Relaxed structures from a DFT study of interstitial H near the interface of amorphous Al2O3 on monolayer WSe2

They can include metastable forms and reference structures, such as a clean host or a free molecule. Learned potentials proposed many of the starting structures, and made any amorphous part.

A periodic cell (Al64H9O100Se32W16, charge +1), relaxed in r2SCAN+rVV10:
221
Lattice="13.1978 0 0 0 11.4296 0 0 0 19.3007" pbc="T T T"
Se 3.939 6.639 1.542
Se 5.596 9.527 1.537
Se 0.654 0.935 1.624
Se 3.936 0.955 1.566
Se 7.255 0.968 1.573
Se 10.551 0.967 1.618
Se 2.279 3.799 1.581
Se 5.595 3.798 1.579
Se 8.89 3.825 1.627
Se 7.257 6.65 1.566
Se 0.621 6.663 1.596
Se 10.541 6.69 1.636
Se 2.281 9.523 1.553
Se 8.905 9.532 1.573
Se 12.184 9.538 1.59
Se 12.172 3.844 1.66
W 5.594 0.003 3.221
W 3.937 2.855 3.245
W 2.3 5.706 3.234
W 5.591 5.712 3.231
W 0.643 8.579 3.241
W 3.943 8.552 3.192
W 7.235 8.567 3.213
W 2.312 11.417 3.246
W 8.884 0.001 3.252
W 0.651 2.859 3.279
W 7.238 2.858 3.264
W 10.53 2.865 3.296
W 8.887 5.726 3.28
W 12.182 5.734 3.301
W 10.542 8.589 3.271
W 12.198 11.427 3.277
Se 0.669 0.944 4.92
Se 3.957 0.946 4.909
Se 7.226 0.944 4.915
Se 10.529 0.941 4.939
Se 2.304 3.815 4.929
Se 5.581 3.816 4.916
Se 0.667 6.674 4.91
Se 3.946 6.666 4.884
Se 7.219 6.686 4.909
Se 2.326 9.495 4.881
Se 5.573 9.514 4.863
Se 8.855 9.516 4.894
Se 12.204 9.527 4.934
Se 8.87 3.815 4.953
Se 12.195 3.814 4.961
Se 10.529 6.696 4.955
H 1.401 7.603 7.018
H 1.731 11.155 7.127
H 9.551 6.222 7.436
O 12.355 0.573 7.672
H 7.463 8.486 7.725
O 6.978 9.327 7.798
O 9.716 10.264 7.758
O 1.493 10.528 7.821
O 1.413 2.205 7.904
O 9.462 5.414 7.946
Al 10.636 0.402 8.039
O 1.325 7.627 7.985
O 6.865 6.087 8.133
O 4.226 7.467 8.098
O 9.102 1.115 8.247
O 6.627 0.432 8.334
O 11.652 3.206 8.34
O 7.072 3.356 8.323
O 12.047 5.979 8.34
O 12.137 8.959 8.336
O 4.285 1.888 8.401
Al 12.979 2.154 8.436
Al 8.043 10.862 8.37
O 4.388 4.686 8.52
Al 5.326 8.895 8.479
O 4.228 10.261 8.606
Al 13.012 10.547 8.58
Al 5.375 3.25 8.692
Al 12.865 7.38 8.714
Al 10.928 4.718 8.824
Al 7.943 4.928 8.806
Al 5.359 6.263 8.882
Al 5.056 0.37 8.987
Al 2.73 7.305 9.016
Al 10.574 9.435 9.046
Al 2.612 1.974 9.074
Al 8.248 2.303 9.13
Al 2.45 10.248 9.366
O 9.314 3.672 9.543
O 11.361 11.017 9.644
O 2.286 5.824 9.831
O 5.926 7.967 9.819
O 9.778 8.184 9.887
O 2.704 0.445 10.026
O 0.722 10.064 10.03
O 8.382 10.448 10.114
O 13.157 1.713 10.216
Al 3.572 4.588 10.162
O 2.876 8.63 10.206
O 2.463 3.16 10.418
O 5.3 3.313 10.524
O 0.091 7.408 10.472
O 4.896 5.857 10.642
O 5.1 0.555 10.735
O 7.727 1.7 10.681
O 7.593 4.986 10.666
O 10.641 5.483 10.66
Al 11.961 0.688 11.131
Al 0.991 5.959 11.095
Al 8.534 8.923 11.117
Al 9.232 4.41 11.228
O 0.046 4.439 11.251
Al 10.699 7.237 11.283
Al 8.562 0.245 11.448
Al 13.174 9.186 11.384
Al 6.106 1.774 11.536
Al 0.886 2.786 11.478
Al 5.746 7.623 11.495
Al 6.012 4.692 11.57
Al 3.518 0.536 11.668
O 10.247 0.888 11.668
O 11.448 8.845 11.726
O 9.086 7.429 11.994
Al 2.975 8.598 11.996
O 6.904 8.88 12.016
O 10.433 3.455 12.17
Al 11.718 4.716 12.173
O 12.631 10.814 12.256
O 3.619 10.286 12.403
O 2.018 6.193 12.456
O 9.065 10.056 12.522
O 7.06 0.312 12.581
O 1.895 0.928 12.572
O 12.584 1.837 12.644
O 6.429 6.304 12.628
O 4.378 7.742 12.631
O 1.302 8.84 12.559
O 6.593 3.226 12.655
O 11.664 6.468 12.66
O 4.331 1.825 12.801
O 1.795 3.418 13.041
O 4.506 4.706 13.032
Al 10.841 9.989 13.087
Al 10.597 1.908 13.204
O 8.729 5.078 13.159
Al 8.082 6.716 13.15
Al 0.334 0.476 13.477
Al 7.396 9.662 13.567
Al 2.609 5.078 13.681
O 8.724 2.145 13.786
O 12.238 4.316 13.828
Al 4.974 6.397 13.771
Al 2.742 1.905 13.897
Al 5.192 3.152 13.922
Al 7.938 3.714 13.873
O 10.821 0.067 14.078
Al 7.494 0.952 14.13
Al 3.963 10.322 14.127
Al 0.476 3.504 14.347
Al 11.815 7.076 14.288
Al 1.192 8.955 14.299
O 7.844 8.016 14.359
O 10.958 8.685 14.4
O 5.607 9.905 14.638
O 0.504 10.532 14.725
O 3.535 6.172 14.803
O 3.366 0.402 14.876
O 0.983 1.843 14.867
O 11.029 2.348 14.924
O 6.555 4.195 14.886
O 0.222 7.63 14.948
O 2.895 9.068 14.862
O 7.917 10.829 14.882
O 6.147 1.698 14.985
O 3.679 3.121 14.962
O 1.429 4.848 15.029
Al 11.236 4.084 15.32
O 5.849 6.79 15.415
O 11.113 5.986 15.501
Al 10.775 0.728 15.726
O 9.473 4.198 15.969
Al 7.507 7.461 16.026
Al 10.549 8.94 16.143
O 12.786 3.609 16.245
Al 4.366 6.365 16.316
O 9.105 1.325 16.426
Al 5.774 10.159 16.381
O 9.323 7.726 16.534
Al 8.404 11.175 16.531
Al 3.246 0.474 16.645
O 12.327 0.57 16.57
Al 6.591 4.637 16.574
O 9.97 10.5 16.601
Al 0.234 10.582 16.556
Al 0.42 1.907 16.718
Al 3.609 3.394 16.711
Al 0.886 4.778 16.691
Al 9.681 5.947 16.694
Al 3.048 8.928 16.678
Al 6.12 1.71 16.756
Al 0.198 7.789 16.775
O 7.767 5.896 16.901
O 12.151 9.045 16.897
O 4.805 4.73 16.991
O 6.806 8.843 17.031
O 1.36 9.153 17.017
O 4.11 10.358 16.986
O 6.72 0.063 17.138
O 1.563 0.469 17.106
Al 9.014 2.912 17.103
O 4.373 1.81 17.19
O 7.175 3.063 17.3
O 1.957 3.445 17.27
O 3.78 7.563 17.344
O 0.446 6.246 17.462
H 6.885 8.755 17.992
O 10.502 5.549 18.192
O 10.274 2.921 18.304
H 11.415 5.854 18.262
O 12.856 2.211 18.43
H 11.863 2.4 18.383
H 10.469 3.876 18.482
H 0.044 2.9 18.989

A periodic cell (Al64H9O100Se32W16, charge +1), relaxed in r2SCAN+rVV10:
221
Lattice="13.1978 0 0 0 11.4296 0 0 0 19.3007" pbc="T T T"
Se 4.007 6.595 1.547
Se 5.658 9.482 1.539
Se 0.72 0.894 1.625
Se 4.003 0.909 1.57
Se 7.319 0.921 1.576
Se 10.617 0.921 1.621
Se 2.347 3.754 1.585
Se 5.661 3.752 1.584
Se 8.954 3.777 1.631
Se 0.692 6.618 1.603
Se 7.324 6.603 1.568
Se 10.611 6.646 1.648
Se 2.347 9.478 1.558
Se 8.971 9.484 1.574
Se 12.253 9.494 1.595
Se 12.239 3.801 1.666
W 4.003 2.809 3.25
W 2.369 5.66 3.241
W 5.659 5.667 3.234
W 0.711 8.534 3.248
W 4.009 8.509 3.198
W 7.299 8.521 3.213
W 2.377 11.373 3.249
W 5.659 11.384 3.225
W 0.718 2.815 3.283
W 7.304 2.811 3.268
W 10.595 2.82 3.299
W 8.952 5.678 3.283
W 12.254 5.689 3.308
W 10.61 8.548 3.276
W 8.949 11.384 3.252
W 12.264 11.383 3.28
Se 0.735 0.901 4.923
Se 4.023 0.9 4.913
Se 7.293 0.895 4.918
Se 10.59 0.895 4.939
Se 2.372 3.769 4.935
Se 5.647 3.77 4.92
Se 0.737 6.628 4.916
Se 4.016 6.62 4.89
Se 7.286 6.641 4.911
Se 2.392 9.453 4.888
Se 5.638 9.467 4.866
Se 8.919 9.469 4.895
Se 12.271 9.484 4.939
Se 8.936 3.769 4.958
Se 12.262 3.768 4.965
Se 10.596 6.65 4.957
H 1.398 7.577 7.021
H 1.714 11.162 7.11
H 9.545 6.253 7.432
O 12.349 0.588 7.675
H 7.451 8.524 7.713
O 6.966 9.364 7.791
O 9.703 10.28 7.759
O 1.482 10.541 7.813
O 1.395 2.233 7.907
O 9.452 5.441 7.937
Al 10.627 0.417 8.032
O 1.318 7.634 7.987
O 6.86 6.124 8.131
O 4.219 7.503 8.106
O 9.096 1.135 8.231
O 6.624 0.476 8.334
O 11.636 3.219 8.338
O 7.053 3.39 8.307
O 12.038 5.991 8.339
O 12.127 8.972 8.335
O 4.271 1.923 8.39
Al 12.964 2.171 8.441
Al 8.031 10.888 8.367
O 4.374 4.726 8.518
Al 5.319 8.931 8.484
O 4.222 10.3 8.598
Al 13.003 10.56 8.578
Al 5.357 3.287 8.68
Al 12.856 7.392 8.713
Al 10.912 4.733 8.818
Al 7.934 4.955 8.798
Al 5.351 6.294 8.873
Al 5.049 0.409 8.979
Al 2.723 7.329 9.024
Al 10.563 9.45 9.041
Al 2.601 2.004 9.069
Al 8.226 2.323 9.1
Al 2.442 10.28 9.354
O 9.295 3.693 9.521
O 11.348 11.029 9.643
O 5.933 8.017 9.825
O 2.29 5.85 9.851
O 9.77 8.205 9.89
O 2.689 0.475 10.02
O 0.713 10.081 10.027
O 8.348 10.463 10.114
O 13.138 1.728 10.224
Al 3.577 4.608 10.176
O 2.872 8.67 10.196
O 2.451 3.183 10.419
O 5.272 3.356 10.513
O 0.08 7.421 10.471
O 4.906 5.902 10.636
O 5.086 0.597 10.727
O 7.726 1.732 10.661
O 7.583 5.008 10.659
O 10.626 5.491 10.655
Al 11.942 0.698 11.134
Al 0.973 5.967 11.097
Al 8.511 8.932 11.113
Al 9.218 4.408 11.217
O 0.027 4.444 11.25
Al 10.682 7.242 11.281
Al 8.539 0.266 11.443
Al 13.165 9.196 11.38
Al 6.119 1.786 11.537
Al 0.877 2.797 11.473
Al 5.733 7.632 11.492
Al 6.004 4.718 11.559
Al 3.505 0.577 11.662
O 10.23 0.882 11.679
O 11.443 8.841 11.743
O 9.064 7.429 11.98
Al 2.976 8.668 11.98
O 10.425 3.444 12.141
O 6.892 8.877 12.051
Al 11.694 4.713 12.166
O 12.617 10.821 12.249
O 3.62 10.329 12.402
O 1.967 6.18 12.476
O 1.302 8.854 12.55
O 9.052 10.054 12.509
O 7.049 0.385 12.568
O 1.87 0.944 12.569
O 6.569 3.258 12.638
O 6.408 6.321 12.649
O 4.344 7.758 12.605
O 12.552 1.839 12.662
O 11.649 6.465 12.659
O 4.297 1.855 12.799
O 1.76 3.418 13.042
O 4.469 4.725 13.001
O 8.731 5.067 13.13
Al 8.082 6.7 13.149
Al 10.821 9.994 13.076
Al 10.578 1.91 13.21
Al 0.313 0.478 13.476
Al 7.408 9.651 13.59
Al 2.56 5.061 13.683
Al 4.903 6.415 13.739
O 8.716 2.178 13.771
O 12.181 4.305 13.838
Al 2.719 1.917 13.901
Al 5.163 3.178 13.901
Al 7.905 3.728 13.851
O 10.812 0.044 14.091
Al 7.505 0.973 14.147
Al 3.973 10.352 14.13
Al 0.433 3.502 14.338
Al 11.804 7.056 14.288
Al 1.197 8.959 14.292
O 7.942 7.98 14.391
O 10.944 8.669 14.416
O 5.606 9.929 14.636
O 0.513 10.537 14.718
O 3.485 6.149 14.798
O 2.905 9.075 14.844
O 7.949 10.847 14.815
O 3.355 0.426 14.878
O 6.145 1.784 14.945
O 0.953 1.853 14.871
O 3.648 3.165 14.948
O 6.54 4.291 14.852
O 10.976 2.322 14.955
O 1.36 4.859 15.017
O 0.202 7.646 14.956
Al 11.19 4.051 15.329
O 5.722 6.928 15.383
O 11.009 5.982 15.471
Al 10.692 0.687 15.75
O 9.419 4.154 15.989
Al 7.266 7.601 15.974
Al 10.696 9.037 16.133
O 12.748 3.612 16.262
Al 4.302 6.372 16.309
O 8.984 1.214 16.405
Al 5.799 10.15 16.413
Al 6.621 4.684 16.545
Al 8.282 10.954 16.549
Al 3.251 0.495 16.649
O 12.296 0.557 16.551
O 9.955 10.489 16.612
Al 0.266 10.611 16.554
Al 6.1 1.756 16.719
Al 0.361 1.897 16.697
Al 3.602 3.436 16.703
Al 0.854 4.793 16.691
Al 9.645 5.874 16.68
Al 3.076 8.948 16.662
O 7.771 6.049 16.758
Al 0.247 7.823 16.785
O 7.168 9.135 16.831
O 9.643 7.764 16.87
O 12.241 9.127 16.918
O 4.83 4.768 16.966
O 1.403 9.18 17.01
O 4.112 10.369 16.981
O 6.642 0.138 17.104
O 1.555 0.498 17.096
Al 8.978 2.806 17.072
O 4.353 1.855 17.171
O 7.162 3.114 17.277
O 1.968 3.527 17.286
O 3.751 7.566 17.355
O 0.419 6.269 17.453
H 9.342 8.024 17.754
O 10.377 5.429 18.205
O 10.253 2.795 18.262
O 12.846 2.171 18.427
H 11.846 2.325 18.381
H 11.215 5.85 18.422
H 10.429 3.746 18.465
H 0.014 2.878 18.977

A periodic cell (Al64H9O100Se32W16, net moment 1 μB), relaxed in r2SCAN+rVV10:
221
Lattice="13.1978 0 0 0 11.4296 0 0 0 19.3007" pbc="T T T"
H 6.216 7.269 0.33
Se 7.239 6.688 1.381
Se 3.991 0.95 1.541
Se 7.317 0.966 1.545
Se 5.656 3.779 1.539
Se 3.971 6.635 1.51
Se 2.332 9.52 1.528
Se 5.639 9.543 1.498
Se 8.978 9.529 1.531
Se 0.712 0.934 1.6
Se 10.613 0.961 1.596
Se 2.333 3.792 1.56
Se 8.96 3.834 1.619
Se 0.676 6.653 1.582
Se 10.591 6.663 1.628
Se 12.243 9.524 1.573
Se 12.233 3.835 1.65
W 7.288 8.555 3.141
W 5.652 0.001 3.194
W 3.997 2.852 3.218
W 7.303 2.859 3.236
W 2.357 5.696 3.219
W 5.655 5.715 3.162
W 0.705 8.569 3.225
W 4.001 8.551 3.16
W 10.593 8.572 3.246
W 2.37 11.412 3.224
W 8.943 11.419 3.221
W 0.714 2.849 3.265
W 10.59 2.849 3.285
W 8.99 5.691 3.327
W 12.247 5.728 3.294
W 12.259 11.418 3.255
Se 4.026 6.658 4.846
Se 7.275 6.682 4.85
Se 5.644 9.5 4.82
Se 0.729 0.932 4.904
Se 4.02 0.943 4.884
Se 7.286 0.937 4.885
Se 10.585 0.919 4.917
Se 2.371 3.806 4.913
Se 5.644 3.826 4.873
Se 12.259 3.8 4.949
Se 0.737 6.667 4.899
Se 2.391 9.49 4.861
Se 8.898 9.499 4.853
Se 12.258 9.516 4.91
Se 8.935 3.779 4.964
Se 10.612 6.695 4.968
H 1.41 7.552 7.032
H 1.721 11.141 7.112
H 9.548 6.245 7.444
O 12.348 0.576 7.673
H 7.445 8.487 7.72
O 6.965 9.331 7.78
O 9.707 10.265 7.756
O 1.484 10.523 7.815
O 1.4 2.223 7.908
O 9.454 5.427 7.938
Al 10.628 0.4 8.045
O 1.327 7.61 7.998
O 6.861 6.108 8.126
O 4.218 7.484 8.112
O 9.094 1.124 8.22
O 6.611 0.435 8.303
O 11.642 3.211 8.34
O 7.06 3.375 8.313
O 12.038 5.982 8.339
O 12.13 8.953 8.341
O 4.277 1.913 8.396
Al 12.968 2.159 8.446
Al 8.028 10.867 8.358
O 4.383 4.713 8.527
Al 5.32 8.913 8.486
O 4.221 10.28 8.604
Al 13.003 10.547 8.581
Al 5.365 3.275 8.696
Al 12.864 7.375 8.725
Al 10.913 4.723 8.829
Al 7.936 4.946 8.806
Al 5.358 6.283 8.884
Al 5.049 0.393 8.981
Al 2.729 7.306 9.044
Al 10.562 9.431 9.045
Al 2.603 1.992 9.074
Al 8.246 2.319 9.105
Al 2.445 10.258 9.364
O 9.303 3.687 9.531
O 11.348 11.015 9.639
O 5.936 7.995 9.823
O 2.301 5.824 9.868
O 9.75 8.186 9.876
O 2.692 0.457 10.016
O 0.718 10.06 10.023
O 8.344 10.457 10.1
O 13.145 1.71 10.22
Al 3.594 4.586 10.194
O 2.88 8.648 10.214
O 2.462 3.161 10.43
O 5.269 3.358 10.526
O 0.104 7.4 10.475
O 7.717 1.718 10.645
O 4.908 5.897 10.646
O 5.086 0.598 10.726
O 7.583 5 10.657
O 10.628 5.48 10.652
Al 11.938 0.693 11.137
Al 0.993 5.949 11.122
Al 8.501 8.931 11.113
Al 9.215 4.408 11.236
O 0.045 4.425 11.259
Al 10.673 7.228 11.281
Al 8.536 0.254 11.443
Al 13.165 9.181 11.378
Al 6.125 1.783 11.55
Al 0.89 2.764 11.498
Al 5.731 7.626 11.498
Al 6.01 4.72 11.586
Al 3.505 0.574 11.662
O 10.221 0.893 11.652
O 11.439 8.828 11.705
O 9.057 7.426 11.975
Al 2.975 8.636 12.005
O 6.874 8.897 12.028
O 10.423 3.441 12.154
Al 11.708 4.692 12.171
O 12.619 10.804 12.238
O 3.592 10.325 12.406
O 1.855 0.973 12.545
O 1.996 6.187 12.494
O 9.051 10.058 12.485
O 7.041 0.402 12.559
O 12.537 1.816 12.642
O 6.586 3.261 12.647
O 6.426 6.323 12.645
O 4.364 7.759 12.637
O 1.294 8.839 12.551
O 11.65 6.445 12.655
O 4.295 1.855 12.798
O 4.494 4.739 13.024
O 1.779 3.429 13.062
O 8.732 5.074 13.128
Al 10.811 9.971 13.069
Al 10.576 1.891 13.218
Al 8.087 6.713 13.166
Al 0.3 0.473 13.473
Al 7.354 9.624 13.607
Al 2.62 5.084 13.713
O 8.717 2.171 13.778
O 12.205 4.261 13.827
Al 4.987 6.439 13.809
Al 2.724 1.931 13.893
Al 5.183 3.185 13.915
Al 7.938 3.738 13.899
O 10.796 0.05 14.05
Al 7.496 0.97 14.146
Al 3.938 10.352 14.137
Al 11.798 7.039 14.289
Al 1.169 8.944 14.291
Al 0.471 3.527 14.371
O 7.882 8.004 14.357
O 10.962 8.66 14.375
O 5.567 9.931 14.63
O 0.481 10.522 14.71
O 3.553 6.169 14.837
O 2.868 9.076 14.85
O 7.918 10.84 14.797
O 3.321 0.433 14.869
O 0.93 1.84 14.857
O 6.129 1.782 14.932
O 6.54 4.288 14.863
O 0.204 7.617 14.948
O 10.973 2.295 14.977
O 3.651 3.176 14.953
O 1.398 4.883 15.039
Al 11.2 4.036 15.322
O 11.092 5.922 15.48
O 5.835 6.931 15.46
Al 10.633 0.627 15.734
O 9.395 4.155 15.919
Al 7.554 7.614 16.097
Al 10.556 8.92 16.12
O 12.789 3.591 16.246
Al 4.386 6.411 16.349
O 8.95 1.18 16.41
Al 5.757 10.123 16.41
O 12.238 0.502 16.544
O 9.402 7.681 16.532
O 9.922 10.453 16.543
Al 0.188 10.553 16.54
Al 8.231 10.888 16.55
Al 3.206 0.501 16.643
Al 6.612 4.678 16.567
Al 6.074 1.743 16.707
Al 0.276 1.836 16.659
Al 3.611 3.462 16.713
Al 0.877 4.795 16.713
Al 9.647 5.909 16.675
Al 3.021 8.942 16.668
Al 0.179 7.785 16.773
O 7.173 9.192 16.835
O 7.757 5.957 16.898
O 12.144 9.048 16.887
Al 8.959 2.8 17.018
O 4.837 4.775 16.998
O 1.335 9.15 17.012
O 4.06 10.367 16.972
O 6.588 0.129 17.089
O 1.502 0.48 17.08
O 4.323 1.853 17.163
O 7.146 3.084 17.264
O 2.016 3.604 17.35
O 3.736 7.584 17.37
O 0.368 6.247 17.476
O 10.234 2.84 18.216
O 10.48 5.449 18.157
H 11.386 5.777 18.227
H 11.78 2.349 18.345
O 12.781 2.156 18.398
H 10.419 3.801 18.39
H 13.173 2.873 18.915

A periodic cell (Al64H9O100Se32W16, net moment 1 μB), relaxed in r2SCAN+rVV10:
221
Lattice="13.1978 0 0 0 11.4296 0 0 0 19.3007" pbc="T T T"
Se 4.011 1.098 1.531
Se 7.325 1.112 1.521
Se 2.36 3.941 1.546
Se 5.667 3.94 1.535
Se 4.017 6.783 1.506
Se 7.329 6.788 1.51
Se 2.363 9.669 1.518
Se 5.66 9.673 1.487
Se 8.974 9.686 1.511
Se 12.274 9.681 1.539
Se 0.742 1.078 1.587
Se 10.632 1.1 1.564
Se 8.966 3.962 1.568
Se 12.262 3.974 1.6
Se 0.711 6.806 1.553
Se 10.623 6.823 1.566
W 2.39 0.13 3.216
W 5.672 0.143 3.178
W 8.96 0.147 3.193
W 12.275 0.137 3.23
W 0.729 2.999 3.24
W 4.016 2.997 3.211
W 7.316 2.999 3.213
W 10.61 3.001 3.236
W 2.381 5.847 3.199
W 5.672 5.854 3.188
W 8.967 5.868 3.218
W 12.26 5.87 3.241
W 0.723 8.721 3.2
W 4.024 8.698 3.157
W 7.306 8.711 3.151
W 10.625 8.725 3.209
Se 4.031 6.809 4.847
Se 2.402 9.636 4.847
Se 5.662 9.658 4.821
Se 8.934 9.658 4.829
Se 0.737 1.083 4.888
Se 4.04 1.087 4.874
Se 7.31 1.086 4.867
Se 10.602 1.081 4.886
Se 2.381 3.955 4.895
Se 5.667 3.958 4.875
Se 8.952 3.957 4.892
Se 12.266 3.955 4.91
Se 0.738 6.814 4.863
Se 7.305 6.832 4.854
Se 10.607 6.833 4.896
Se 12.273 9.664 4.885
H 1.411 7.516 7.046
H 1.722 11.121 7.149
H 9.547 6.196 7.461
O 12.339 0.525 7.687
H 7.444 8.421 7.754
O 6.966 9.268 7.798
O 9.708 10.215 7.785
O 1.484 10.481 7.832
O 1.403 2.162 7.923
O 9.455 5.374 7.95
O 1.332 7.56 8.014
Al 10.626 0.349 8.092
O 6.862 6.057 8.141
O 4.224 7.432 8.137
O 9.092 1.074 8.248
O 6.608 0.372 8.317
O 11.648 3.167 8.349
O 7.061 3.32 8.335
O 4.28 1.858 8.42
O 12.034 5.938 8.35
O 12.131 8.904 8.352
Al 8.027 10.809 8.386
Al 12.969 2.108 8.459
O 4.386 4.659 8.545
Al 5.324 8.86 8.516
O 4.222 10.225 8.627
Al 13.003 10.498 8.596
Al 5.367 3.221 8.723
Al 12.868 7.326 8.74
Al 10.915 4.675 8.843
Al 7.936 4.894 8.822
Al 5.362 6.228 8.908
Al 5.051 0.338 9.006
Al 2.605 1.938 9.094
Al 8.245 2.268 9.136
Al 2.732 7.252 9.064
Al 10.565 9.374 9.069
Al 2.445 10.204 9.384
O 9.304 3.637 9.551
O 11.352 10.961 9.662
O 2.299 5.769 9.881
O 5.944 7.944 9.852
O 9.744 8.134 9.897
O 2.695 0.404 10.035
O 0.718 10.006 10.038
O 8.339 10.406 10.129
O 13.143 1.657 10.232
Al 3.595 4.533 10.213
O 2.878 8.594 10.234
O 2.46 3.109 10.446
O 5.264 3.306 10.549
O 0.107 7.349 10.489
O 7.71 1.663 10.672
O 7.58 4.949 10.673
O 10.627 5.432 10.667
O 4.905 5.844 10.665
O 5.091 0.539 10.751
Al 0.992 5.897 11.136
Al 8.499 8.885 11.147
Al 11.94 0.645 11.158
O 0.044 4.374 11.272
Al 9.212 4.362 11.257
Al 10.671 7.179 11.299
Al 13.166 9.131 11.394
Al 8.534 0.202 11.476
Al 0.888 2.711 11.516
Al 5.736 7.585 11.528
Al 6.122 1.724 11.587
Al 6.008 4.669 11.606
Al 3.505 0.518 11.681
O 10.221 0.848 11.665
O 11.439 8.782 11.714
O 9.06 7.378 12.003
Al 2.972 8.576 12.026
O 6.877 8.853 12.063
O 10.421 3.393 12.171
Al 11.708 4.643 12.184
O 12.621 10.755 12.255
O 3.585 10.27 12.423
O 1.999 6.139 12.506
O 9.055 10.013 12.515
O 7.048 0.349 12.603
O 1.856 0.924 12.562
O 1.289 8.786 12.569
O 12.543 1.771 12.652
O 6.586 3.212 12.667
O 6.427 6.274 12.665
O 11.657 6.397 12.667
O 4.365 7.707 12.66
O 4.3 1.801 12.816
O 4.495 4.687 13.042
O 1.779 3.381 13.078
O 8.73 5.023 13.145
Al 10.816 9.924 13.086
Al 10.574 1.842 13.235
Al 8.087 6.665 13.192
Al 0.298 0.426 13.493
Al 2.62 5.035 13.727
Al 7.35 9.583 13.653
O 8.717 2.117 13.805
O 12.204 4.215 13.84
Al 4.989 6.385 13.831
Al 2.725 1.882 13.909
Al 5.185 3.135 13.938
Al 7.936 3.685 13.917
O 10.805 0.01 14.056
Al 7.506 0.909 14.199
Al 3.933 10.301 14.154
Al 11.805 6.987 14.301
Al 1.166 8.896 14.309
Al 0.469 3.479 14.385
O 7.878 7.952 14.385
O 10.972 8.608 14.383
O 5.562 9.879 14.642
O 0.478 10.473 14.728
O 3.316 0.383 14.885
O 0.927 1.791 14.872
O 6.54 4.242 14.881
O 3.55 6.119 14.852
O 2.864 9.025 14.866
O 7.907 10.784 14.87
O 6.129 1.74 14.955
O 10.974 2.248 14.991
O 3.647 3.127 14.968
O 0.208 7.564 14.968
O 1.397 4.836 15.053
Al 11.196 3.989 15.333
O 11.09 5.876 15.493
O 5.831 6.871 15.484
Al 10.628 0.576 15.746
O 9.397 4.109 15.937
Al 7.548 7.565 16.126
Al 10.56 8.867 16.125
O 12.786 3.547 16.255
O 8.957 1.135 16.449
Al 4.376 6.36 16.367
Al 5.761 10.084 16.419
O 9.941 10.408 16.517
O 12.235 0.456 16.559
Al 6.607 4.637 16.584
O 9.401 7.639 16.552
Al 0.183 10.505 16.558
Al 3.202 0.451 16.659
Al 6.066 1.7 16.73
Al 0.268 1.79 16.674
Al 3.603 3.413 16.729
Al 0.873 4.749 16.724
Al 9.647 5.867 16.691
Al 3.018 8.893 16.684
Al 8.242 10.837 16.664
Al 0.18 7.736 16.792
O 7.762 5.906 16.916
O 12.143 8.995 16.904
O 7.145 9.127 16.872
Al 8.953 2.76 17.04
O 4.829 4.724 17.015
O 1.333 9.104 17.032
O 4.056 10.317 16.983
O 6.565 0.089 17.113
O 1.497 0.436 17.1
O 4.313 1.808 17.18
O 7.14 3.042 17.283
O 2.007 3.556 17.367
O 3.712 7.526 17.387
O 0.357 6.195 17.495
O 10.227 2.828 18.238
O 10.496 5.425 18.174
H 11.413 5.731 18.204
H 11.746 2.329 18.337
O 12.75 2.132 18.403
H 10.416 3.794 18.394
H 8.558 10.525 18.796
H 13.137 2.868 18.897
